According to r2SCAN, Sr2Na4Se3S (space group Cm) has an atomic volume of 26.9 Å³ per atom. At the r2SCAN level, CdHg5S2Se2Te2 (space group No. 5) shows an average distance d_avg from Cd to the 4 nearest atoms of 2.622 angstrom and an average distance d_avg from Hg to the 4 nearest atoms of 2.715 angstrom. According to LDA, ZnAlPS (space group No. 160) (remark: doubtful: it includes the strain energy of another functional's geometry) has a formation enthalpy of -0.74 eV/atom. At the r2SCAN level, Ga substituting for In (site 1 of 7) in In7As2Sb5 (space group P1) (1 in 14) shows a substitution energy of 0.03 eV. At the BEEF-vdW level, the PtNi3(10-10) surface (space group No. 166) (thickness t = 5.3 Å) shows a WF of 5.10 eV. At the PBEsol level, the Ag4Zn2Ga5(001) surface (space group No. 12) (thickness t = 12.6 Å) shows a surface energy per unit area of 1.01 J m-2. According to BLYP, the (001) surface of Hf2NiC (space group Cmcm) (10.1 Å film) (remark: doubtful: it includes the strain energy of another functional's geometry) has a surface energy per unit area of 2.08 J m-2. At the MACE-MPA-0 (machine-learned potential) level, Co6Ni5 (space group P-1) shows a Debye temperature from elastic constants of 534.5 K. According to optB88-vdW, the Ta5Mo4Pt(101) surface (space group No. 123) (thickness t = 12.6 Å) (remark: doubtful: the cells may differ in a second way, such as a distortion that only some of them made, so their differences needn't come from the stated change) has a WF of 4.09 eV. At the HSE06+BSE level, a sheet of WMoS2Se2 (space group Pmc21) (1 layer) shows a lowest direct exciton binding energy of 0.502 eV and an E_opt (first bright exciton) of 1.576 eV. According to vdW-DF2, the (010) surface of NbCo6Al5 (space group Cmmm) (18.3 Å film) has a net magnetization of 0.09 μB/atom. At the r2SCAN level, a V_Fe× center (site 2 of 4) in Ti3Fe8Al (space group No. 160) (36-atom simulation cell, with respect to the elemental phases) (remark: doubtful: it includes the strain energy of another functional's geometry) shows a defect formation energy of 2.09 eV. According to mBEEF, the Ga3AlBAs5(010) surface (space group No. 8) (thickness t = 5.8 Å) has a calculated VBM–CBM gap of 0.43 eV. At the r2SCAN level, Ag4Hf2S4TeSe (space group Cm) shows a reciprocal of the direction-averaged inverse hole effective mass of 0.518 m₀ and a mixing energy relative to Ag2HfS2Se and Ag2HfS2Te in the C2/m structure of 9.685 meV per atom. At the r2SCAN level, MgMoF5 (space group No. 15) (remark: not the ground state) shows a unit-cell parameter a of 8.623 angstrom, a b-axis length of 6.395 angstrom and a lattice parameter c of 7.505 angstrom. According to HSE06, a neutral Ti-on-Ge antisite (next to 2 Ge and 8 Mo) in Ti2Mo8Ge3Si3 (space group P1) (32-atom cell, from the pure elements) (remark: doubtful: it includes the strain energy of another functional's geometry) has a defect formation energy of 0.75 eV. As measured, Cu3Sn (phase not stated) has a formation enthalpy of -8 kcal/mol (298 K). According to SevenNet-l3i5 (machine-learned potential), Cu3Sn (space group No. 221) has a formation enthalpy of 0.03 eV/atom. At the HISS level, Lu12AsPS8 (space group No. 38) (remark: doubtful: the cell and its end members may not have kept one structure) shows a mixing energy relative to Lu6AsS4 and Lu6PS4 in the Cmcm structure of 0.251 meV per atom. At the PBEsol level, the RuSn(110) surface (space group No. 221) (thickness t = 9.0 Å) (remark: doubtful) shows a WF of 4.68 eV. According to rVV10, a sheet of TeSe2 (space group R-3m) (1 layer) has an E_vac − E_VBM of 5.78 eV. At the HSE12s level, Ta5Cu (space group No. 2) shows a calculated VBM–CBM gap of 0.00 eV. At the BLYP level, Hf2TiPt2NiAl3 (space group No. 38) shows a formation enthalpy of -0.90 eV/atom. At the HSE06 level, a neutral C interstitial in SnSi7C8 (space group C2) (48-atom cell) shows a calculated highest occupied to lowest unoccupied eigenvalue gap of 0.937 eV. According to LDA, Au6In2Sn (space group No. 12) has an atomic volume of 18.6 Å³ per atom.